{"formula": "InGa3N4", "sg": "P-43m", "xc": "RPA@r²SCAN", "enthalpy of mixing ΔH_mix from the F-43m end members GaN and InN [meV/atom]": 47.95}